Simulation summary

Within DFT (PBEsol), Bi2Mg2Sr [P-3m1] is found to have a computed maximum gap around the Fermi energy of 0.507 eV and a computed HOMO-LUMO energy gap ΔE_HL of 0.507 eV.